InGaZnO4, recoiling O atom, layered, Ga/Zn-ordered structure, axes b < a < c, bonded to 1 Ga and 3 In, 182-atom cell at 0 K, kicked along [-1 0.76 0.51], 20° from pointing at a bonded neighbour, on a line that passes 0.8 Å from the In atom 2.1 Å ahead, one trajectory after a recoil of 29.7 eV by r2SCAN molecular dynamics (remark: may be off, as a trajectory didn't conserve energy well) → kinetic energy of the struck atom (at 312.67 fs) 0.17 eV, kinetic energy of the struck atom (at 470.16 fs) 0.10 eV, kinetic energy of the struck atom (at 702.66 fs) 0.02 eV
MoS₂ (molybdenum sulfide), primary knock-on sulfur atom, 2H polytype, 3-fold Mo-coordinated, 150-atom supercell at 0 K, r2SCAN+rVV10 lattice constants, recoil ~3° off a bond axis, pointing away from that neighbour, 98° from the nearest bond direction, 133° from the c axis, impact parameter 0.2 Å to the S atom 4.8 Å ahead, single trajectory at a 9.09 eV recoil by r2SCAN molecular dynamics → kinetic energy of the struck atom (at 445.94 fs) 0.01 eV
HfO₂ (hafnium oxide), primary knock-on oxygen atom, 192-atom monoclinic baddeleyite cell at 0 K, a < b < c setting, β = 99°, one event with 22.6 eV transferred to an atom bound to 3 Hf, knocked approximately 3° away from [010] and 40° away from a bonded neighbour, with the O atom 2.5 Å ahead lying 1.2 Å off the initial line of flight by r2SCAN molecular dynamics → kinetic energy of the struck atom (at 27.69 fs) 2.71 eV, kinetic energy of the struck atom (at 41.2 fs) 1.48 eV, kinetic energy of the struck atom (at 63.52 fs) 0.36 eV, kinetic energy of the struck atom (at 95.12 fs) 1.19 eV, kinetic energy of the struck atom (at 138.59 fs) 0.24 eV, kinetic energy of the struck atom (at 209.28 fs) 0.36 eV
InGaAs₂ (indium gallium arsenide), primary knock-on gallium atom, CuAu-ordered zinc blende, PKA bonded to 4 As, 144-atom supercell, 0 K, recoil along [-0.61 -1 0.69], 12° from the nearest bond direction, impact parameter 0.5 Å to the As atom 2.4 Å ahead, single trajectory at E_PKA = 15.7 eV by r2SCAN molecular dynamics → kinetic energy of the struck atom (at 650.39 fs) 0.03 eV, kinetic energy of the struck atom (at 980.39 fs) 0.02 eV
GaSb (F-43m), recoiling Ga atom, bonded to 4 Sb, 144-atom cell at 0 K, kicked along [-1 -0.72 0.65], 11° from pointing at a bonded neighbour, on a line that passes 0.5 Å from the Sb atom 2.6 Å ahead, one trajectory after a recoil of 15.7 eV by r2SCAN molecular dynamics (remark: the pseudopotentials are a few % off in the closest collision) → kinetic energy of the struck atom (at 6.44 fs) 14.64 eV, kinetic energy of the struck atom (at 8.21 fs) 13.81 eV, kinetic energy of the struck atom (at 11.93 fs) 10.95 eV, kinetic energy of the struck atom (at 19.01 fs) 3.24 eV, kinetic energy of the struck atom (at 28.6 fs) 1.92 eV, kinetic energy of the struck atom (at 40 fs) 2.78 eV
BN, primary knock-on boron atom, h-BN structure, bonded to 3 N, 192-atom cell, 0 K, r2SCAN+rVV10 lattice parameters, PKA direction [-1 0.31 0.69 0.57] in four-index notation, 47° off-bond, 0.8 Å impact parameter on the N atom 4.0 Å ahead, individual trajectory, recoil energy 42.8 eV by r2SCAN molecular dynamics → kinetic energy of the struck atom (at 2.04 fs) 37.74 eV, kinetic energy of the struck atom (at 3.29 fs) 33.48 eV, kinetic energy of the struck atom (at 4.62 fs) 31.29 eV, kinetic energy of the struck atom (at 6.97 fs) 27.90 eV, kinetic energy of the struck atom (at 10.51 fs) 22.96 eV, kinetic energy of the struck atom (at 15.06 fs) 5.00 eV